DFT results

OH-terminated amorphous HfO<sub>2</sub> (6.7 OH nm⁻²), reaction O-H* + Y(MeCp)3 → O-Y(MeCp)2* + MeCpH (Y(MeCp)3 = tris(methylcyclopentadienyl)yttrium) at a full inhibitor layer of (dimethylamino)trimethylsilane (bound by SiMe3(NMe2) + H* → SiC3H9* + C2H7N; 2.5 per nm²), less one molecule per cell,, 10 Pa gas pressure, 1.19 nm² cell
functional: transition-state theory on rev-vdW-DF2//r²SCAN+rVV10
remark: not checked against measurements; one patch of a glass that a learned potential made; with estimated vibrations
log10 of the net rate per site in s⁻¹, ignoring competing reactions (150 °C): -8.0
log10 of the net rate per site in s⁻¹, ignoring competing reactions (250 °C): -7.2
log10 of the net rate per site in s⁻¹, ignoring competing reactions (350 °C): -6.6

4H-SiC(0001), with one OH on each top Si atom, reaction O-H* + HfCp(NMe2)3 → O-Hf(NMe2)3* + CpH (HfCp(NMe2)3 = (cyclopentadienyl)tris(dimethylamido)hafnium), 0.98 nm² cell
functional: ωB97M-V//r²SCAN+rVV10
remark: r2SCAN+rVV10 missed its lab check on barriers; on the hexagonally stacked one of this polytype's two terraces; the saddle may be that of another motion
activation barrier (from the adsorbed state): 2.14 eV
transition-state energy (relative to the separated reactants): 1.25 eV

W(110), with half a layer of O in threefold hollows (2×1), reaction RuO4 → RuO3* + O*, 1.13 nm² cell, gas at 10 Pa
functional: transition-state theory on r²SCAN+rVV10
remark: this method missed its lab check on sticking probabilities; a higher saddle may lie on the way; a lower path may exist; other bonds change too
log10 of the reverse rate constant in s⁻¹ (250 °C): 10.1

amorphous Si3N4 with 4.3 NH2 and 4.3 NH per nm², HfCl4 adsorbed on a full inhibitor layer of phenol (bound by phenol → C6H5O* + H*; 1.7 per nm²), less one molecule per cell,, 1.16 nm² cell
functional: rev-vdW-DF2//r²SCAN+rVV10
remark: not checked against measurements; one patch of a glass that a learned potential made; the slab has a lower form
molecular adsorption energy (negative if bound): -1.77 eV